Simulation summary

We ran r²SCAN+D3(BJ) on a Ge atom occupying an Al lattice site in AlGa3Se3S (P63mc) (1 in 6) (remark: doubtful) and found that its total magnetization of the cell is 0.125 Bohr magnetons and its highest spin moment of any atom is 0.024 Bohr magnetons. When the (010) surface plane of Pb6Se5 (C2/m) (12.6 Å film) is calculated with GGA-PBEsol, the electron affinity (EA) is 4.31 eV. When the (11-20) surface plane of Hg2Cd3SeTe4 (R3m) (9.1 Å film) is calculated with BEEF-vdW, the electron affinity (EA) is 4.39 eV. When a neutral missing Al atom in Al2InNP2 (Imm2) (30-atom cell, from the pure elements) is calculated with HSE (remark: doubtful: it includes the strain energy of another functional's geometry), the defect formation enthalpy ΔHf is 6.40 eV. When VMoAs4 (Cm) is calculated with BEEF-vdW (remark: doubtful: it includes the strain energy of another functional's geometry), the E_form is -0.26 eV/atom. We ran GGA-PBEsol on the (010) surface plane of Sc2S3 (C2/c) (16.3 Å film) and found that its electron affinity (EA) is 4.50 eV. When the (11-20) surface of Al2PSb (R3m) (8.2 Å film) is calculated with HSEsol, the calculated min. direct gap is 1.730 eV. When P substituting for O (site 3 of 4) in Cu2SO5 (C2/m) (1 in 20) is calculated with SevenNet-l3i5 (machine-learned potential), the substitutional energy is 2.21 eV. We ran GGA-PBEsol on a neutral missing Hf atom in Zr3HfN (Pm-3m) (40-atom cell) and found that its average DOS within approximately ±0.4 eV of the Fermi level is 0.827 states/eV per atom. We ran HSE on the (001) surface plane of SnCo2Ge (P21/c) (10.7 Å film) and found that its average DOS within approximately ±0.2 eV of the Fermi level is 0.208 states/eV per atom, its DOS spin polarization near EF is 18.47 % and its highest spin moment of any atom is 1.891 Bohr magnetons. When a neutral Ga-on-Al antisite in ZrGa2Al (I-4m2) (36-atom cell, from the pure elements) is calculated with MACE-MPA-0 (machine-learned potential), the defect formation enthalpy ΔHf is -0.01 eV. When a thin (110)-oriented layer of Au3Hf2 (about 7 Å thick, with Hg for the outermost Au) is calculated with GGA-PBEsol, the E_vac − EF is 4.26 eV. We ran MS2 on a neutral missing N atom (next to 5 Ti and 1 V) in VTi6ZrN4 (Amm2) (24-atom cell) and found that its average DOS within approximately ±0.4 eV of the Fermi level is 0.631 states/eV per atom. We ran HSE on the (11-20) surface plane of corundum-type In2O3 (R-3c) (11.0 Å film) and found that its electron affinity (EA) is 5.54 eV. In experiments on In2O3 (Ia-3), the electron affinity is 4.5 eV. We ran GGA-PBEsol on the (100) surface of ZnIn2GeN4 (I-42m) (7.1 Å film) and found that its calculated VBM–CBM gap is 0.00 eV. We ran r²SCAN on the (110) surface plane of Nb3Ta2Zr (P4/mmm) (9.3 Å film) and found that its surface energy per unit area is 2.11 J m-2.